Simulation summary

Calculations on a complex of a cadmium atom occupying a gallium lattice site and a vacancy on the gallium sublattice in alpha-GaN (net magnetization 2 μB (q = -2), 1 μB (q = -3)) with DD-r²SCAN (remark: the pair isn't bound at some charges; from an extrapolated curve; such barriers missed their lab check, and real ones can be far lower) yield a classical h⁺ capture barrier (CCD curve crossing, q_initial = -3) of 1.92 eV. With GGA-PBEsol, we obtain for the band of the O-H stretch of OH bonded to Hf (the 3rd highest in wavenumber of 3 such; one mode per cell) at the reacting site after the step O-Hf(NEtMe)(OH)2* + H2O → O-Hf(OH)3* + HNEtMe (earlier: Hf(NEtMe)4 binds at O-H and loses NEtMe as HNEtMe, then H2O replaces the grafted group's NEtMe with OH, releasing HNEtMe (twice)) on OH-terminated α-cristobalite SiO2(101) with 4.9 single Si-OH groups per nm² (supercell cross-section 1.6 nm²) (remark: the product may have lower forms) a d_avg of the bonds involved in the stretching mode of 0.973 Å. Calculations on an O atom (bonded to 1 In and 2 Ga; 2.71 Å from the defect) at an O vacancy (charge +2; the missing O was bonded to 1 In and 2 Ga; nearest metals Ga at 2.6 Å, In at 2.6 Å, Ga at 2.8 Å, Ga at 3.0 Å and Ga at 3.2 Å) in non-crystalline In–Ga–Zn oxide with [In]:[Ga]:[Zn] = 1:4:1 with HSE06 on r²SCAN geometries (remark: such values missed their lab check; a learned potential made the glass) yield a ¹⁷O C_Q of 6.19 MHz. Calculations on F⁻-mediated splitting of Sc(OH)2(H2O)-OSc(OH)2(H2O) (Sc2O3 model cluster) at its Sc–O bond under aqueous conditions (3 extra explicit H2O, [etchant] = 1 M, incoming ligand coordinates to the metal first) with ωB97M-V/SMD//B3LYP-D4 (remark: this method missed its lab check; the metal has fewer neighbors than in many solids, so may react far more easily than its film; the metal may hold too few waters; ωB97M-V's barriers on metals are below measured ones; forms with a further bridge, which can be much lower, were left out) yield an in vacuo electronic energy contribution to the free energy of activation at 25 °C of 49.5 kJ/mol, a ΔΔG‡_solv (continuum model, 25 °C) of 1.4 kJ/mol, a vibrational zero-point term in the activation Gibbs energy at T = 25 °C of -16.3 kJ/mol, a thermal enthalpy term in the activation free energy at 25 °C of 2.1 kJ/mol and an activation entropy term −TΔS‡ at 25 °C of -5.4 kJ/mol. With HSE06 on r²SCAN geometries, we obtain for an O atom (bonded to 1 In and 2 Ga; 2.85 Å from the defect) at an O vacancy holding one H (charge -1; as H on metal; the missing O was bonded to 2 In and 1 Ga; nearest metals Ga at 1.9 Å, In at 2.3 Å, In at 2.5 Å, In at 3.6 Å and Ga at 3.7 Å) in In-Ga-O in the amorphous phase (In:Ga at. ratio 1:1) (remark: such values missed their lab check; a learned potential made the glass; it may ionize in a larger cell; metals trap two of the electrons, and in HSE06 such forms are almost never as stable as charge +1) a ¹⁷O C_Q of 4.31 MHz. With r²SCAN on HSE06 geometries, we obtain for F on O's site next to N on O's site in θ-Al2O3 (space group C2/m) (charge -1, spin 1/2, on the O site with 3 Al at a mean 1.83 Å and the O site with 4 Al at a mean 1.93 Å, about C1 symmetry, nucleus: F with 2 Al at 1.82 to 1.89 Å, part of the defect, 1.82 Å from the atom with the most spin) (remark: this charge is never the stable one) a Voronoi spin population of the atom of 0.076 electrons. With r²SCAN, we obtain for diffusion of the N vacancy along the Σ17 (410)[001] symmetric tilt grain boundary in rock-salt TiN (remark: not checked against measurements) an energy barrier to migration along [001] of 1.90 eV, an energy barrier to migration along [1-40] of 2.76 eV, a lowest activation energy for migration along the boundary minus that in the bulk of -1.88 eV and a migration barrier in the easiest direction minus the bulk's, plus the segregation energy of -1.79 eV. With HSE, we obtain for a potassium interstitial defect in rhombohedral Bi2Te3 (space group R-3m, no. 166) (chemical potentials referenced to the elemental phases) (remark: a lower state may be missing; not checked against measurements) a formation energy with the Fermi level at midgap of -0.58 eV, an energetically most favorable charge state, Fermi level halfway between VBM and CBM of 1 e and an energy of formation for net charge +1 with the electron chemical potential at the VBM of -1.02 eV. Calculations on the band of the antisymmetric Si-Cl stretch of Cl bonded to Hf and Si (mixed with the antisymmetric Hf-O stretch of O bonded to three Hf and Si; one mode per cell) at the reacting site after the step O-H* + Si2Cl6 → O-Si(SiCl3)Cl2* + HCl (SiCl3 = trichlorosilyl) on hydroxylated monoclinic HfO2(-111), with 2.3 terminal OH and 2.3 bridging OH per nm² (1.3 nm² cell) with r²SCAN+rVV10 (remark: the product may have lower forms) yield a d_avg of the bonds involved in the stretching mode of 2.232 Å, a k∥ (Cartesian, interatomic, along the bond) of 4.2 eV/Å² and a fraction of the band's vibrational character from the assigned motion of 66 %. With HSE, we obtain for a complex of a strontium atom occupying a lanthanum lattice site and a hydrogen interstitial defect in hexagonal La2O3 (space group P-3m1, no. 164) (charge -1, spin 1/2, about Cs symmetry, nucleus: O with 3 La at 2.32 to 2.34 Å, 1 H at 2.47 Å and 1 Sr at 2.58 Å, 2.47 Å from the atom with the most spin) (remark: this charge is never the stable one) a ¹⁷O A-tensor eigenvalue of smallest magnitude of -2.09 MHz, a ¹⁷O principal hyperfine coupling constant (middle by magnitude) of -2.24 MHz, a principal component of A(¹⁷O) with the largest absolute value of -32.4 MHz and a core correction A1c to the ¹⁷O Fermi-contact hyperfine coupling of 8.62 MHz. Calculations on the dissociation of adsorbed SiHF2 into adsorbed SiF2 and adsorbed H on the Si-terminated (021) surface of ZrSi2 (c < a < b setting) with RPBE//rev-vdW-DF2 yield an activation energy (Ea) relative to the adsorbed reactant state of 0.72 eV. Calculations on an O atom (bonded to 2 Si at 1.62 to 1.63 Å with an angle of 147°; 2.3 Å from the defect's centre; 4.5 Å into the amorphous SiO2 from the interface) at an O vacancy (charge 0; 5.6 Å into the amorphous SiO2 from the interface) in a stack of SiO2/Si0.75Ge0.25(001) strained to Si with HSE06 ΔSCF (remark: atoms' shifts narrowly missed their lab check; one small model of the interface; the alloy is an ordered stand-in) yield an O 1s BE shift (reference: mean peak position inside the amorphous SiO2, defect absent) of -0.31 eV. With ωB97X-D3(BJ), we obtain for the gas-phase oxidative addition Mo(EtCp)2 + CH4 → MoH(EtCp)2(CH3) a charge on the molybdenum centre in the product by Hirshfeld partitioning of 0.41 e. With HSE06 ΔSCF on r²SCAN geometries, we obtain for a hydroxyl's O at interstitial H (charge -1; with two electrons trapped on metals) in glassy InGaZnO4 (remark: a learned potential made the glass; some sites may ionize in a larger cell; some sites aren't minima in HSE06; most sites include a lasting rearrangement of the glass; most sites are probably less stable than at charge +1) a 1σ spread of the O 1s core-level binding-energy shift over 64 sites of 0.48 eV. With TASK, we obtain for a Si vacancy with added 4 H near the interface of amorphous SiO2 on amorphous InGaZnO4 (d_int = 1.8 Å (in a-SiO2, from interface #1)) (remark: one site in one model; the same calculation in HSE06 missed its lab check) a +1/0 CTL referenced to the VBM of amorphous InGaZnO4 of 0.01 eV. Calculations on polar orthorhombic (Pca21) HfO2 with Y on 6.25% of the cation sites and Nb on 6.25% of the cation sites ((001) film at +2% biaxial strain, one quasi-random Hf28Y2Nb2O64 cell, uniform polarization reversal with oxygen crossing the cation planes, through Pbcm) with GGA-PBEsol (remark: not checked against measurements) yield a switching barrier Eb of 164.6 meV per formula unit, an energy of the switched state relative to the initial state, with the dopant sites unchanged of 1.0 meV per formula unit and a half the switched polarization along c of 70.8 μC cm⁻². With LDA + Kubo-Greenwood on PBEsol geometries, we obtain for randomly distributed Cl_Si substitutional defects in orthorhombic NiSi (space group Pnma, no. 62) (c = 12.0/100 per lattice site, or 24% relative to Si sites only, static ions, directional average) (remark: a cell changed shape, which a film might not allow) a ρ0 of 189 uOhm cm and a residual resistivity per unit defect concentration of 16 μΩ cm per % of sites. With r²SCAN+rVV10, we obtain for the reaction BCl* → B* + Cl* (decomposition of an adsorbed fragment; the group's Cl moves to a surface Ge atom that is bonded to its site) bridging neighbouring atoms of two dimers in one row (Ge and Ge) on otherwise clean Ge(001)-2×1 (2.56 nm² cell) (remark: this method missed its lab check on barriers; the reference surface relaxed to a lower form; the surface rearranged as it relaxed) a forward reaction barrier, Ea,fwd of 1.46 eV and a backward reaction barrier of 0.90 eV. With r²SCAN+rVV10, we obtain for the etch step (*Ge)GeF3 + F2(g) → *GeF + GeF4(g) (F2 breaking the last Ge-Ge back bond; once the site has reacted with 2 F2) on Si0.5Ge0.5(100)-(2×1) with its dimer atoms each bearing one F (1.22 nm^2 surface supercell) (remark: one random arrangement of the alloy) a zero-point energy correction to the reaction energy, from separated reactants to separated products of 0.04 eV. Calculations on In-site Nb in free-standing InSe single layer with r²SCAN+rVV10 (remark: such values missed their lab check) yield a (0/-1) acceptor level above the valence band of 2.26 eV, a (0/-1) acceptor level below the conduction band of -0.19 eV and a (0/-1) charge transition level relative to the vacuum level of -4.01 eV. With HSE06 on r²SCAN geometries, we obtain for an O atom (bonded to 3 Ga; 2.92 Å from the defect) at an O vacancy (charge 0; the missing O was bonded to 4 Ga; nearest metals Ga at 2.0 Å, Ga at 2.1 Å, Ga at 2.3 Å, Ga at 2.3 Å and Ga at 3.1 Å) in glassy Ga2O3 (remark: such values missed their lab check; a learned potential made the glass) a ¹⁷O C_Q of 6.06 MHz. With HSE, we obtain for V_O in a-In-Si-O (In:Si = 5:1) (averaged over 4 sites with 3 In neighbours around the O site, EF at the CBM, relative to ½O2) (remark: a learned potential made the glass; not checked against measurements; some of its traps are shallow in r2SCAN, and may ionise in a larger cell) a formation energy of the defect in the 0 charge state of 3.20 eV. With r²SCAN, we obtain for the tetragonal polymorph of ZrO2 (P42/nmc) with 3.12% of its cation sites taken by Ba and 3.12% by W (fully relaxed Zr30BaWO64 supercell, one special quasi-random structure) (remark: the same calculation in r2SCAN+rVV10 missed its lab check) a relative energy (polar Pca2_1 phase = 0) of 8.6 meV per formula unit. Calculations on an O atom (bonded to 1 Ga and 2 Zn; 3.03 Å from the defect) at an O vacancy holding two H (charge 0; as two H on metals; the missing O was bonded to 1 Ga and 3 Zn; nearest metals Zn at 2.0 Å, Ga at 2.2 Å, Zn at 2.3 Å, Zn at 2.3 Å and Ga at 3.3 Å) in Ga-Zn-O in the amorphous phase (Ga:Zn at. ratio 1:2) with HSE06 on r²SCAN geometries (remark: such values missed their lab check; a learned potential made the glass) yield a ¹⁷O C_Q of 5.78 MHz.